| compound | space group | functional | remark | formation energy [eV per atom] |
|---|---|---|---|---|
| LiLaRu₂O₆ | P4/mmm | SevenNet-l3i5 (machine-learned potential) | - | -1.60 |
| LuAl₂BO₆ | R32 | PBE | doubtful: it includes the strain energy of another functional's geometry | -2.56 |